First-principles data

r2SCAN on r2SCAN+rVV10 geometries gives a surface Si atom (bonded to 3 O and C; 1.6 Å below the surface's top heavy atom; one of 4 alike) of amorphous SiO$_2$ with 4.1 Si-CH$_3$ groups/nm² (remark: one small patch, and a learned potential made the glass) a ground-state QTAIM charge of Si of 3.11 e, a Bader charge of Si with the core hole (hole charge included) of 2.98 e and a highest minus lowest initial-state Si 2p3/2 core-level shift (CLS) among like atoms of 0.37 eV.
r2SCAN on r2SCAN+rVV10 geometries gives a surface Si atom (bonded to 4 Ni and Si, and to S of the adsorbate; level with the adsorbate-free surface's top heavy atom) beside reacted EtSH (split into C2H5S (on Si) and H (on Si)) on pristine (010) facet of Pnma NiSi (smallest lattice constant b) (coverage 0.89 per nm²) (remark: the thin slab distorts; the surface is metastable, as it has a lower form; other products may be lower) a ground-state QTAIM charge of Si of 0.71 e and a Bader charge of Si with the core hole (hole charge included) of -0.17 e.